{"compound": "ZrTi2N3", "space_group": "P-3m1", "system": "neutral vacant Ti site, pure-element reservoirs, 24-atom supercell", "method": "PET-OMat-S (machine-learned potential)", "formation enthalpy [eV]": 3.43}
{"compound": "Pt2SSe3", "space_group": "P3m1", "system": "neutral Se vacancy (site 1 of 3), 24-atom cell, from the pure elements", "method": "PET-OMAD-S (machine-learned potential)", "remark": "doubtful: it includes the strain energy of another functional's geometry", "formation enthalpy [eV]": 2.04}
{"compound": "Al4P3As", "space_group": "Pm", "system": "neutral P vacancy (site 1 of 3), 32-atom cell, from the pure elements", "method": "LDA", "remark": "doubtful: it includes the strain energy of another functional's geometry", "formation enthalpy [eV]": 4.53}
{"compound": "ZrTi3O8", "space_group": "Pm", "system": "neutral vacant O site (site 8 of 8), pure-element reservoirs, 24-atom supercell", "method": "PBEsol", "formation enthalpy [eV]": 5.31}
{"compound": "spinel zinc indate", "space_group": "Fd-3m", "system": "neutral vacant Zn site, pure-element reservoirs, 28-atom supercell", "method": "LDA", "remark": "doubtful: it includes the strain energy of another functional's geometry", "formation enthalpy [eV]": 7.02}
{"compound": "In5P4As", "space_group": "Cm", "system": "neutral vacant In site (site 5 of 5), pure-element reservoirs, 30-atom supercell", "method": "PBEsol", "remark": "doubtful", "formation enthalpy [eV]": 3.86}
{"compound": "Mg3ZnO4", "space_group": "Pm-3m", "system": "neutral vacant Zn site, pure-element reservoirs, 32-atom supercell", "method": "SevenNet-0+D3(BJ) (machine-learned potential)", "formation enthalpy [eV]": 4.49}
{"compound": "SnGeSi4", "space_group": "Imm2", "system": "neutral antisite Sn on the Ge sublattice, pure-element reservoirs, 30-atom supercell", "method": "PBE", "formation enthalpy [eV]": 0.34}
{"compound": "beta-trisilicon tetranitride", "system": "neutral vacant N site (site 2 of 2), N-rich limit, 42-atom supercell", "method": "SevenNet-l3i5+D3(BJ) (machine-learned potential)", "formation enthalpy [eV]": 5.20}
{"compound": "KAg3Se2", "space_group": "C2/m", "system": "neutral vacant Ag site (next to 6 Ag and 3 Se), pure-element reservoirs, 36-atom supercell", "method": "rSCAN", "remark": "doubtful: it includes the strain energy of another functional's geometry", "formation enthalpy [eV]": 0.73}
{"compound": "Y2O3 (yttrium sesquioxide)", "space_group": "R-3c", "system": "neutral interstitial H atom, Y-rich limit, 30-atom supercell", "method": "r2SCAN+D3(BJ)", "remark": "doubtful: it includes the strain energy of another functional's geometry", "formation enthalpy [eV]": 2.30}
{"compound": "cubic trisodium bismuthide", "system": "neutral vacant Na site (next to 4 Bi and 4 Na), Bi-rich limit, 32-atom supercell", "method": "PBEsol", "formation enthalpy [eV]": 0.18}
{"compound": "TiMoS2Se2", "space_group": "P3m1", "system": "neutral antisite Se on the S sublattice (next to 3 Mo), pure-element reservoirs, 24-atom supercell", "method": "LDA", "remark": "doubtful: it includes the strain energy of another functional's geometry", "formation enthalpy [eV]": 0.39}
{"compound": "In2Ga2AsSb3", "space_group": "P1", "system": "neutral Sb vacancy (site 3 of 3), 32-atom cell, from the pure elements", "method": "PBE+rVV10L", "remark": "doubtful: it includes the strain energy of another functional's geometry", "formation enthalpy [eV]": 1.99}
{"compound": "Ga4As3P", "space_group": "P-43m", "system": "neutral interstitial H atom, pure-element reservoirs, 32-atom supercell", "method": "SevenNet-l3i5 (machine-learned potential)", "formation enthalpy [eV]": 0.80}
{"compound": "hcp elemental magnesium", "space_group": "P6_3/mmc", "system": "neutral interstitial Mg, pure-element reservoirs, 36-atom supercell", "method": "PBEsol", "remark": "doubtful", "formation enthalpy [eV]": 2.33}
{"compound": "HfZrS2Te2", "space_group": "Pm", "system": "neutral vacant Hf site (site 2 of 2), pure-element reservoirs, 24-atom supercell", "method": "LAK", "remark": "doubtful: it includes the strain energy of another functional's geometry", "formation enthalpy [eV]": 4.50}
{"compound": "Mo2STe3", "space_group": "P3m1", "system": "neutral vacant Te site (site 2 of 3), pure-element reservoirs, 24-atom supercell", "method": "r2SCAN+rVV10", "remark": "doubtful: it includes the strain energy of another functional's geometry", "formation enthalpy [eV]": 2.86}
{"compound": "Zr3Ge3N8", "space_group": "R3", "system": "neutral vacant Ge site, pure-element reservoirs, 28-atom supercell", "method": "PBE", "remark": "doubtful: it includes the strain energy of another functional's geometry", "formation enthalpy [eV]": 4.77}
{"compound": "Ag6InSn", "space_group": "P4/mmm", "system": "neutral In vacancy, 32-atom cell, from the pure elements", "method": "PBE", "remark": "doubtful: it includes the strain energy of another functional's geometry", "formation enthalpy [eV]": 0.60}
{"compound": "Hf3S4Se2", "space_group": "P-3m1", "system": "neutral vacant S site (site 2 of 2), pure-element reservoirs, 36-atom supercell", "method": "AM05", "remark": "doubtful: it includes the strain energy of another functional's geometry", "formation enthalpy [eV]": 4.27}
{"compound": "GeSSe", "space_group": "P-3m1", "system": "neutral vacant S site, pure-element reservoirs, 54-atom supercell", "method": "r2SCAN", "remark": "doubtful: it includes the strain energy of another functional's geometry", "formation enthalpy [eV]": 1.25}
{"compound": "CsCu2I3", "space_group": "Cmcm", "system": "neutral vacant I site (4-fold site), pure-element reservoirs, 24-atom supercell", "method": "r2SCAN", "remark": "doubtful: it includes the strain energy of another functional's geometry", "formation enthalpy [eV]": 2.63}
{"compound": "Mg3Zn5O8", "space_group": "P3m1", "system": "neutral vacant Mg site (site 3 of 3), pure-element reservoirs, 48-atom supercell", "method": "r2SCAN", "remark": "doubtful: it includes the strain energy of another functional's geometry", "formation enthalpy [eV]": 9.05}